Computed values

compound; symmetry; theory; result
Cl4 Sn1 Sr1; I-4m2; r2SCAN+rVV10; "calculated least direct gap 2.28 eV; calculated band gap with spin-orbit coupling 2.09 eV"
Ba2 Fe2 O13 Ti4; C2/m; r2SCAN meta-GGA; mean spins with what they induce (Fe) 4.84 μB
Na2In2(HPO4)4·H2O; P-1; r2SCAN meta-GGA; distance to the next valence band 0.06 eV
Ir1 La1 N1 Si1; P4/nmm; r2SCAN meta-GGA; "mean Bader basin volume (La) 20.3 Å³; mean Bader basin volume (Ir) 21.9 Å³; mean Bader basin volume (Si) 7.0 Å³; mean Bader basin volume (N) 17.1 Å³"
AgScS2; R-3m; r2SCAN meta-GGA; "mean Bader charge (Ag) 0.38 e; mean Bader charge (Sc) 1.89 e; mean Bader charge (S) -1.13 e"
ordered EuGe₀.₇₅Si₀.₂₅; Pmm2; r2SCAN meta-GGA; "resistivity times mean free path along worst axis 41.1 ×10⁻¹⁶ Ω m²; spin polarisation of current 9 %"
Bi1 Ga2 Se4; P4/nnc; r2SCAN+rVV10; "field gradient Vzz (Bi) -83.1 ×10²¹ V/m²; field gradient's asymmetry (Bi) 0.00; quadrupole coupling size (Bi) 848 MHz; highest NQR line (Bi) 141 MHz; field gradient Vzz (Se) -12.0 ×10²¹ V/m²; field gradient's asymmetry (Se) 0.44"
CaY3Pt8; P3m1; r2SCAN meta-GGA; "nearest neighbours (Pt–Pt) 2.67 Å; nearest neighbours (Y–Pt) 3.12 Å; nearest neighbours (Ca–Pt) 3.16 Å"
Hf6 N1 Zn6; Fd-3m; r2SCAN meta-GGA; bulk modulus 124 GPa
Cr1 N3 Sr3; Cmcm; HSE06 hybrid DFT; calculated band gap 1.52 eV
Ba2Pt6InAs; R-3m; r2SCAN meta-GGA; "electrons per atom (filled shells, In 5p) 2.4; band centre from the Fermi level (filled shells, In 5p) -3.23 eV; electrons per atom (filled shells, As 4s) 1.5; band centre from the Fermi level (filled shells, As 4s) -12.67 eV; electrons per atom (filled shells, As 4p) 3.7; band centre from the Fermi level (filled shells, As 4p) -4.83 eV"
Ru2AlP; P4/mmm; r2SCAN meta-GGA; "colour CIELAB (L*) 70; colour CIELAB (a*) 2; colour CIELAB (b*) -10; colour CIELAB (C*) 10"
Mn3 O8 Zn2; C2/m; r2SCAN+U; "bulk over shear modulus 3.02; longitudinal sound speed 6.67 km/s; transverse sound speed 3.20 km/s; mean sound speed 3.60 km/s; Debye temperature 493 K; minimum lattice thermal conductivity 1.5 W/(m K)"
Cr1 Cu3 Li4 O8; R-3m; r2SCAN meta-GGA; "energy above hull 53 meV/atom; cohesive energy 4.33 eV/atom; density 4.82 g/cm³"
C₂₄H₂₀Br₂N₂O₄; P-1; r2SCAN meta-GGA; r2SCAN gap without the coupling 4.16 eV
Cd1 Ce1 Ni4; F-43m; r2SCAN meta-GGA; "interband ε2 (0.5 eV) 75; interband ε2 (0.75 eV) 53; interband ε2 (1 eV) 42; interband ε2 (1.25 eV) 52; interband ε2 (1.5 eV) 40; interband ε2 (2 eV) 27"
Br1 Cl3 Pu1; Cmcm; r2SCAN+rVV10 shifted to the HSE06 gap; "refractive index at long wavelengths 2.03; electronic permittivity 4.10; refractive index at 589 nm 2.28; birefringence at long wavelengths 0.409; birefringence at 589 nm 0.701; onset of direct absorption at 1 per μm 2.25 eV"
Au1 La2 Pt1; P2₁/m; r2SCAN meta-GGA; "states at the Fermi level per eV per atom of its element (La 5d) 0.98; states at the Fermi level per eV per atom of its element (La 4f) 0.10; states at the Fermi level per eV per atom of its element (Pt 5d) 0.11; states at the Fermi level per eV per atom of its element (Au 5d) 0.046"
Cu1 Rh4 Sn3 Sr2; P-4m2; r2SCAN meta-GGA; "absorption of a small sphere in water (400 to 700 nm) 21 μm²/μm³; absorption of a small sphere in water (700 to 1350 nm) 6.2 μm²/μm³"
Sc3Ir4P4; Immm; r2SCAN meta-GGA; "interband ε2 (0.5 eV) 32; interband ε2 (0.75 eV) 23; interband ε2 (1 eV) 15; interband ε2 (1.25 eV) 16; interband ε2 (1.5 eV) 17; interband ε2 (2 eV) 13"
B2 Fe2 K2 O7; P321; r2SCAN+U; hole mass (in the ab plane) 8.4 m_e
Na2 O4 Pu1 Y1; P2/m; r2SCAN meta-GGA; volume 14.4 Å³ per atom
Co3 Y2; Immm; r2SCAN meta-GGA; "shear modulus 36.9 GPa; Young's modulus 97.9 GPa; Poisson ratio 0.33; density 6.58 g/cm³; hydrostatic bulk modulus 93.7 GPa; universal anisotropy index 0.63"
Mg1 Sc1 Sn4; I4/mcm; r2SCAN meta-GGA; "mean Bader basin volume (Sc) 13.2 Å³; mean Bader basin volume (Mg) 6.4 Å³; mean Bader basin volume (Sn) 32.9 Å³"